Simulation summary

AlAs, point defect Ir_Al; r²SCAN (remark: this charge state isn't settled); QTAIM charge of the Ir atom with the defect in the 0 charge state -0.24 e; QTAIM charge of the Ir atom with the defect in the -1 charge state -0.22 e
B-Ta2O5, point defect Ir_Ta; r²SCAN; QTAIM charge of the Ir atom with the defect in the -2 charge state 1.66 e
adatom on Ir(111), added Ir atom (originally bonded to 3 Ir) carrying 3 hfac, lateral cell area of 1.59 nm²; r2SCAN+rVV10; Bader charge of the Ir atom 1.31 e; total Bader charge on the ligands -2.78 e; outward shift of the Ir atom 0.54 Å; shortest Ir–surface bond length 2.59 Å; N_b(Ir–surface), remaining 1
hexagonal BN, point defect Ir_B; r2SCAN+rVV10; QTAIM charge of the Ir atom with the defect in the +2 charge state 1.37 e; QTAIM charge of the Ir atom with the defect in the +1 charge state 1.21 e; QTAIM charge of the Ir atom with the defect in the 0 charge state 0.97 e; QTAIM charge of the Ir atom with the defect in the -1 charge state 0.70 e; QTAIM charge of the Ir atom with the defect in the -3 charge state 0.22 e
zinc-blende InP (space group F-43m), Ir on In's site; r2SCAN+rVV10; QTAIM charge of the Ir atom with the defect in the +2 charge state -0.12 e; QTAIM charge of the Ir atom with the defect in the +1 charge state -0.13 e; QTAIM charge of the Ir atom with the defect in the 0 charge state -0.18 e; QTAIM charge of the Ir atom with the defect in the -1 charge state -0.25 e
GaN, point defect Ir_Ga; r²SCAN; QTAIM charge of the Ir atom with the defect in the +2 charge state 1.32 e; QTAIM charge of the Ir atom with the defect in the +1 charge state 1.11 e; QTAIM charge of the Ir atom with the defect in the 0 charge state 0.87 e; QTAIM charge of the Ir atom with the defect in the -1 charge state 0.59 e